Calculated properties

An O vacancy holding one H (charge 0; as H on metal; the missing O was bonded to 1 Ga and 2 Zn; nearest metals Ga at 1.7 Å, Zn at 2.8 Å, Zn at 2.8 Å, In at 3.0 Å and In at 3.6 Å) in reduced-density amorphous InGaZnO$_{4}$ (ρ = 4.75 g cm⁻³) was studied in HSE06 (remark: not checked against measurements; a learned potential made the glass), where its relative energy referenced to the average of the two adjacent charge states (if positive, not stable at any Fermi level) equals 1.08 eV. An O vacancy holding one H (charge 0; as H on metal; the missing O was bonded to 1 Ga and 2 Zn; nearest metals Zn at 1.7 Å, Ga at 1.8 Å, Zn at 2.1 Å, Zn at 3.1 Å and Zn at 3.2 Å) in amorphous 1:1:4 indium-gallium-zinc oxide was studied in HSE06 (remark: not checked against measurements; a learned potential made the glass; it may ionize in a larger cell), where its relative energy referenced to the average of the two adjacent charge states (if positive, not stable at any Fermi level) equals 0.78 eV.